compound & case & method & remark & result \\
\hline
Ru(Me-amd)2(CO)2 adsorbed on Ru(0001) precovered with 10.1 H per nm² & 1.59 nm² cell, Me-amd: N,N'-dimethylacetamidinate & rev-vdW-DF2 & this method missed its lab check on clean surfaces; the search may have missed a lower arrangement of the layer & E$_{ad}$ (negative = bound) -3.63 eV; ΔE$_{ads}$ relative to the clean surface (positive = weaker adsorption) 1.09 eV \\
POF$_3$ adsorbed on the Rh (100) facet & - & r²SCAN+rVV10//rev-vdW-DF2 & the same calculation in rev-vdW-DF2 missed its lab check & E$_{ad}$ (negative = bound) -1.05 eV; formation energy w.r.t. H$_2$O(g) + PH$_3$(g) + HF(g) + H$_2$(g) -3.09 eV \\